compound; symmetry; case; theory; result
Nb-Re compound Nb2Re3; C2/m, #12; -; mBEEF; N(E) within ~0.2 eV of EF 0.737 states/eV per atom
TiSnTe4; P3m1; -0.75% biaxial strain in the (0001) plane; TM; N(E) within ~0.2 eV of EF 0.469 states/eV per atom
ZnSc2Zr; P4/mmm; -; SOGGA; "N(E) within ~0.2 eV of EF 1.048 states/eV per atom; average band velocity magnitude at EF 2.256 10⁵ m/s"
CoRh2Ni; I-4m2; -; PBEsol; "N(E) within ~0.2 eV of EF 1.679 states/eV per atom; average band velocity magnitude at EF 2.527 10⁵ m/s; spin polarization near the Fermi level -8.38 %; isotropic shear modulus μ (Hill approximation) 123.2 GPa; E_VRH 315.8 GPa; second-order elastic constant C11 336.9 GPa"
strontium nickel copper arsenide Sr2NiCuAs2; P-6m2, #187; -; AM05; N(E) within ~0.2 eV of EF 0.473 states/eV per atom
Au-Cu compound Au2Cu3; R-3m, #166; -; HSE06; N(E) within ~0.2 eV of EF 0.230 states/eV per atom
Zr2TaSiC4; P3m1, #156; +3% biaxial strain in the (11-20) plane; HSE06; "N(E) within ~0.2 eV of EF 0.349 states/eV per atom; E(ε) − E(0) 23.96 meV/atom; ⟨σ∥⟩ (tension positive) 9.080 GPa"
PtAsO2F6; Cmmm, #65; -; PBEsol; "N(E) within ~0.2 eV of EF 0.543 states/eV per atom; spin polarization near the Fermi level -73.42 %; maximum atom-resolved spin moment 0.364 μB"
L12 TaRh3; Pm-3m; +4.5% shear strain between [110] and [001]; WC; "N(E) within ~0.2 eV of EF 0.537 states/eV per atom; average band velocity magnitude at EF 5.242 10⁵ m/s"
SrCaMg4Al2Sn2; Amm2, #38; -; HSE06; N(E) within ~0.2 eV of EF 0.225 states/eV per atom
Ti-Nb-V-Bi compound TiNbVBi; I4/mmm, #139; +1% biaxial strain in the (100) plane; HISS; "N(E) within ~0.2 eV of EF 0.344 states/eV per atom; E(ε) − E(0) 3.126 meV/atom; ⟨σ∥⟩ (tension positive) 2.690 GPa"
V-Ta-Ir compound V2TaIr; P4_2/mmc, #131; -; PBEsol; "N(E) within ~0.2 eV of EF 0.725 states/eV per atom; isotropic shear modulus μ (Hill approximation) 124.9 GPa; E_VRH 321.9 GPa; second-order elastic constant C11 487.1 GPa; second-order elastic constant C12 141.3 GPa; second-order elastic constant C13 139.8 GPa"